Calculated properties

According to MACE-MPA-0 (machine-learned potential), Mg2TiGa in P4/mmm (remark: without LO-TO splitting) has a highest optical phonon frequency at Γ of 300 1/cm.
According to DFT (r2SCAN), La4NiAl3 in Pmm2 (remark: without LO-TO splitting) has a highest optical phonon frequency at Γ of 333 1/cm.
At the hybrid DFT (HSE06) level, Ba4PbTe5 in I4/mmm (remark: without LO-TO splitting) shows a highest optical phonon frequency at Γ of 129 1/cm.
According to r2SCAN+D3(BJ), Lu2CCl2 in R-3m, No. 166 (under 1.5 GPa pressure) (remark: without LO-TO splitting) has a highest optical phonon frequency at Γ of 568 1/cm.
According to DFT-PBEsol, Sc3Pd2Mg in P4/mmm, No. 123 (remark: without LO-TO splitting) has a highest optical phonon frequency at Γ of 284 1/cm.
According to rVV10, SbSeCl in P21/m, No. 11 (remark: without LO-TO splitting) has a highest optical phonon frequency at Γ of 205 1/cm.
According to DFT-PBEsol, KNa2POS3 in Cm (remark: without LO-TO splitting) has a highest optical phonon frequency at Γ of 1001 1/cm.
At the DFT (r2SCAN) level, InGaAl2N4 in R-3m, No. 166 (under 10 GPa pressure) (remark: without LO-TO splitting) shows a highest optical phonon frequency at Γ of 784 1/cm.
At the DFT-PBEsol level, TiAlO3 in R-3 (+0.5% biaxial strain in the (0001) plane) (remark: without LO-TO splitting) shows a highest optical phonon frequency at Γ of 708 1/cm.
According to BEEF-vdW, GaSeCl in P21/m, No. 11 (remark: without LO-TO splitting) has a highest optical phonon frequency at Γ of 402 1/cm.
According to GFN1-xTB (tight binding), Ga4PAs2Bi in Amm2, No. 38 (remark: without LO-TO splitting) has a highest optical phonon frequency at Γ of 250 1/cm.
At the SevenNet-l3i5 (machine-learned potential) level, ScPt2Si2 in I4/mmm, No. 139 (remark: without LO-TO splitting) shows a highest optical phonon frequency at Γ of 500 1/cm.
According to r2SCAN+D4, BaSrBiF in P4/nmm, No. 129 (remark: without LO-TO splitting) has a highest optical phonon frequency at Γ of 204 1/cm.
At the MACE-MPA-0 (machine-learned potential) level, Co3NiRu4 in Im-3m, No. 229 (remark: without LO-TO splitting) shows a highest optical phonon frequency at Γ of 237 1/cm.
At the HSE06+D3(BJ) level, Al2S3 in C2/m (-3% biaxial strain in the (001) plane, other dimensions held) (remark: without LO-TO splitting) shows a highest optical phonon frequency at Γ of 590 1/cm.
According to DFT (r2SCAN), Cd6SeS3Te2 in C2, No. 5 (shear strain of +3.6% between the [100] and [010] directions) (remark: without LO-TO splitting) has a highest optical phonon frequency at Γ of 266 1/cm.